First-principles data

Compound & Case & Method & Remark & Marcus capture barrier (hole capture at charge -2) [eV] \\
\hline
wurtzite AlN & Al monovacancy adjacent to C at the N position (VAl–CN), μ_tot(q = -1) = 1 μB, μ_tot(q = -2) = 0 μB & DD-r2SCAN & one charge is never the lowest (negative U); a lower electronic state was found; the carrier changes its orbital on the way; such barriers missed their lab check, and real ones can be far lower & 1.66 \\